formula & space group & system & functional & result \\
\hline
Pd₅Ge & C2/m & - & anisotropic Eliashberg theory in r2SCAN & Tc (anisotropic Eliashberg, r2SCAN, any SOC correction included) 0.0 K \\
pyrochlore Pt₂Y₂O₇ & - & (110)-oriented surface & DFT (r2SCAN) & γ_surf 2.32 J/m² \\